{"compound": "Hf7Rh6", "space_group": "No. 166", "method": "MACE-MPA-0 (machine-learned potential)", "atomic volume [Å³ per atom]": 17.9}